Calculated properties

When Y$_2$PtC in P6$_3$/mmc, #194 is calculated with r²SCAN, the ρ is 8.11 g/cc.